Calculated properties

Within r2SCAN+rVV10, a substrate-free Hf0.5Zr0.5O2 film with a thickness of 5 cation layers, cut parallel to the (111) plane of the polar Pca21 crystal (polar axis c, Hf and Zr in alternate planes, 1×2 cell, with 3 × (F⁻ added on the positive face and O replaced by F on the negative face) per 91 Å² cell) (remark: not checked against measurements; the k-mesh can miss a band edge) is found to have a bulk-referenced electron affinity (positive polarization face) of 2.68 eV and an EA (bulk band edge, negative polar face) of 2.09 eV.